First-principles data

Calculations on orthorhombic ordered TiRh$_{2}$Si$_{0.5}$Ge$_{0.5}$ in Cmmm with HISS yield a density of states within about 0.2 eV of the Fermi level of 0.099 states/eV per atom.
With HSE06, we obtain for hexagonal RbSrCO$_{3}$F in P$\bar{6}$m2 (-1% biaxial strain in the (10-10) plane) a calculated band gap of 6.01 eV.
With HSE06, we obtain for rhombohedral CsCu$_{2}$BiCl$_{6}$ in R$\bar{3}$ (-3% uniaxial strain along [0001]) a calculated smallest direct gap of 3.516 eV.
Calculations on cubic LiScPtSn in F$\bar{4}$3m with LDA yield a hole mass (harmonic mean over directions) of 0.363 m_e.
With TASK, we obtain for tetragonal ordered Mg$_{0.5}$Cd$_{0.5}$SiP$_{2}$ in I$\bar{4}$ a calculated band gap of 2.25 eV.
Calculations on C11b Ti$_{2}$Pd with PBEsol+DMFT yield a largest lasting moment of a d shell in the paramagnet of 0.112 μB, a largest instantaneous moment of a d shell of 1.665 μB and a mass enhancement of the quasiparticles of 1.175.
Calculations on TaNbWZn in I4/mmm with PBEsol yield a density of states within about 0.4 eV of the Fermi level of 0.508 states/eV per atom, a shear modulus (Hill average) of 92.91 GPa, a Young's modulus (Hill average) of 242.1 GPa, a highest zone-centre vibration of the computed cell of 236.1 cm⁻¹, an energy of mixing from Nb2WZn and Ta2WZn in the P4/mmm structure of 0.367 meV/atom and a Poisson's ratio (Hill average) of 0.303.
Calculations on hexagonal TiWGe in P$\bar{6}$2m with HSE06 (remark: doubtful: it includes the strain energy of another functional's geometry) yield an energy of formation of -0.30 eV/atom.